Calculated properties

PET-MAD-S 1.6 (machine-learned potential) predicts that HfZr2TiN4 (Pmm2) (-1% biaxial strain in the (001) plane) has a strain energy of 4.088 meV/atom and a half-trace of the in-plane stress tensor (compression negative) of -5.871 GPa. rev-vdW-DF2 predicts that tetragonal CoSbO3 (P4mm, #99) (under biaxial strain of -1.6% in the (001) plane) has a lattice constant a of 3.587 Å, a c-axis lattice parameter of 4.790 Å, a ρ of 6.162 g/cm3, an average nearest-neighbor distance of 1.928 Å, a shortest O–neighbor distance in the first coordination shell of 1.766 Å and a longest O bond length in the first coordination shell of 2.194 Å.